Computed values

| formula | symmetry | case | method | remark | result |
|---|---|---|---|---|---|
| YLuH2O2S2 | Pm | - | r²SCAN | - | calculated direct band gap 3.548 eV |
| tetragonal Sr2Pd4As3Pb | No. 115 | (110)-plane biaxial strain: -1.5% | rSCAN | - | average DOS within approximately ±0.2 eV of the Fermi level 0.525 states/eV per atom |
| orthorhombic MnNi2 | No. 71 | - | BEEF-vdW | not the ground state; doubtful: it relaxed to a cell whose proportions differ from the given one's by over 8% | formation enthalpy -0.04 eV/atom |
| orthorhombic AuCdGa2 | No. 63 | - | PET-OMat-S (machine-learned potential) | - | Hill shear modulus 11.41 GPa; Hill-averaged Young's modulus 32.13 GPa; Hill-averaged Poisson ratio 0.409; polycrystalline longitudinal sound velocity 2.827 km s⁻¹; transverse sound velocity vt of the polycrystalline aggregate 1.111 km s⁻¹; elastic Debye temperature θD 137.7 K |
| orthorhombic Hf3VCo2Ge3 | No. 38 | - | LDA | - | average DOS within approximately ±0.2 eV of the Fermi level 0.830 states/eV per atom |
| Sc2S3 | Fddd | - | r²SCAN+D3(BJ) | doubtful | effective mass of electrons 0.46 m₀ |
| trigonal TiSnTaSe6 | No. 156 | - | rVV10 | without LO-TO splitting | highest Γ-point phonon frequency 268 cm^-1 |
| tetragonal Sc4Ti2N | No. 139 | - | WC | - | net magnetization 0.63 μ_B/atom |